Calculated properties

With transition-state theory on r2SCAN+rVV10, we obtain for the reaction [C4H4N]* + Mo(CO)6 → [C4H4N]Mo(CO)5* + CO at a full inhibitor layer of pyrrole (bound by pyrrole → C4H4N* + ½ H2; 3.9 per nm²) on bare TiN(100) slab (1.78 nm² supercell, gas pressure 10 Pa) (remark: not checked against measurements; an unconfirmed saddle; other bonds change too; with estimated vibrations) a log10 of the net rate per site in s⁻¹ at 150 °C, for this reaction in the absence of competing ones of -9.3, a log10 of the net rate per site in s⁻¹ at 250 °C, for this reaction in the absence of competing ones of -7.9 and a log10 of the net rate per site in s⁻¹ at 350 °C, for this reaction in the absence of competing ones of -6.9. With r2SCAN+rVV10, we obtain for HfCl4 adsorbed on a full inhibitor layer of butyltrihydroxysilane (bound by Si(nBu)(OH)3 + OH* → SiC4H11O3* + H2O; 4.2 per nm²) on a-HfO2 with an OH site density of 6.7 sites/nm² (lateral cell area: 1.19 nm²) (remark: not checked against measurements; includes a rearrangement of the surface; one patch of a glass that a learned potential made; the reference layer relaxed to a lower form) a molecular adsorption energy (negative if bound) of -0.57 eV. With rev-vdW-DF2//r2SCAN+rVV10, we obtain for the reaction MoO2(acac)2 → C10H13MoO6* + H* (by C-H scission; MoO2(acac)2 = bis(acetylacetonato)dioxomolybdenum) at a full inhibitor layer of (dimethylamino)trimethylsilane (bound by SiMe3(NMe2) → SiC5H14N* + ½ H2; 2.0 per nm²) on bare W(110) (1.48 nm² cell) (remark: not checked against measurements) a ΔE‡ relative to the separated reactants of 0.38 eV, an E_a from the adsorbed state of 2.46 eV, a change in transition-state energy on inhibition, inhibited minus uninhibited, most favourable site on each surface of 5.80 eV and a final-state energy with products adsorbed, relative to reactants at infinite separation of -0.31 eV. Calculations on the reaction OH* + Si(nBu)(OH)3 → C4H11O3Si* + H2O (Si(nBu)(OH)3 = butyltrihydroxysilane) on methylated a-SiO2 representing SiOCH, with surface densities of 2.8 nm⁻² for Si-CH3 and 1.4 nm⁻² for OH (1.45 nm² supercell, gas pressure 10 Pa) with transition-state theory on ωB97M-V//r2SCAN+rVV10 (remark: r2SCAN+rVV10 missed its lab check on sticking probabilities; one patch of a glass that a learned potential made; the slab may have a lower form) yield a log10 of the net rate per site in s⁻¹ at 150 °C, for this reaction in the absence of competing ones of -8.5, a log10 of the net rate per site in s⁻¹ at 250 °C, for this reaction in the absence of competing ones of -7.6, a log10 of the net rate per site in s⁻¹ at 350 °C, for this reaction in the absence of competing ones of -6.9 and a log10 of the net rate per site in s⁻¹ at 450 °C, for this reaction in the absence of competing ones of -6.5. Calculations on the reaction Ru(tmm)(CO)3 → Ru(CO)3* + tmm* (Ru(tmm)(CO)3 = tricarbonyl(trimethylenemethane)ruthenium) at a full inhibitor layer of butyltrihydroxysilane (bound by Si(nBu)(OH)3 → SiC4H11O3* + ½ H2; 5.4 per nm²), less one molecule per cell, on clean Cu(111) surface (1.48 nm² supercell, gas pressure 10 Pa) with transition-state theory on optB88-vdW//r2SCAN+rVV10 (remark: not checked against measurements; a lower path may exist; a surface atom is drawn up, over an unknown barrier; from a constrained structure, not a true saddle; its electronic state is in doubt; the inhibitors move aside, over an unknown barrier; the reference layer relaxed to a lower form; with estimated vibrations) yield a k_B T² d ln k/dT for the reaction from the adsorbed state at 250 °C of 3.79 eV, a log10 k_fwd (k_fwd in s⁻¹, adsorbed reactant) at 250 °C of -23.2 and a log10 of the reaction probability per impingement at T = 250 °C of -36.8. Calculations on tricarbonyl(trimethylenemethane)ruthenium adsorbed on a full inhibitor layer of (3-aminopropyl)triethoxysilane (bound by APTES → SiC9H22NO3* + ½ H2; 1.3 per nm²), less one molecule per cell, on clean Ru(0001) surface (lateral cell area: 1.57 nm²) with rev-vdW-DF2//r2SCAN+rVV10 (remark: not checked against measurements) yield a molecular adsorption energy (negative if bound) of -0.84 eV.